{"compound": "La4SnS3", "space_group": "I4/mmm", "method": "HSE06", "elastic Debye temperature [K]": 290.6}
{"compound": "ordered ZnSe₀.₂Te₀.₈", "space_group": "No. 160", "method": "PBEsol", "elastic Debye temperature [K]": 231.7}
{"compound": "MoRh", "space_group": "P-6m2", "method": "PBEsol", "elastic Debye temperature [K]": 449.2}
{"compound": "Ba₂SrO₃", "space_group": "No. 164", "method": "PBEsol", "elastic Debye temperature [K]": 334.1}
{"compound": "V₂MoPd", "space_group": "No. 123", "method": "HSE06", "elastic Debye temperature [K]": 365.4}
{"compound": "LiFeF₄", "space_group": "No. 65", "method": "PBEsol", "elastic Debye temperature [K]": 445.5}
{"compound": "α-PbF2", "space_group": "Pnma", "method": "PET-OMAD-S (machine-learned potential)", "elastic Debye temperature [K]": 174.6, "experimental value": "PbF2 (fluorite, Fm-3m): Debye temperature = 221.2 K (300 K, from elastic constants, from room-temperature elastic constants, Hill average, ultrasonic pulse)"}
{"compound": "SrPb₃Te₄", "space_group": "No. 65", "method": "PBEsol", "elastic Debye temperature [K]": 180.8}
{"compound": "GaAl3N3P", "space_group": "Amm2", "method": "PET-OMat-S+D3(BJ) (machine-learned potential)", "elastic Debye temperature [K]": 661.3}
{"compound": "Ca2MgY", "space_group": "P4mm", "method": "PBEsol", "elastic Debye temperature [K]": 241.6}
{"compound": "AuBiS₂", "space_group": "No. 166", "method": "PBEsol", "elastic Debye temperature [K]": 125.9}
{"compound": "SrAl₂O₄", "space_group": "No. 11", "method": "rigid-ion Morse (force field)", "elastic Debye temperature [K]": 557.5}